Calculated properties

Si(110), with one H on each top Si atom, after adsorbing 1.6 H per nm², 1.25 nm² cell by r2SCAN+rVV10 (remark: a rebuilt layer, which a real surface needn't reach) → pre-modification mean Bader charge of surface Si that becomes bonded to 1 added H 0.33 e, mean QTAIM (Bader) atomic charge of surface Si in the modified surface, 1 added H attached 1.01 e, initial mean bond distance to back-bonded Si neighbours, intact bonds, for surface Si that takes up 1 added H 2.349 Å, avg. Si-Si back bond length, modified surface, intact bonds, surface Si with 1 added H 2.352 Å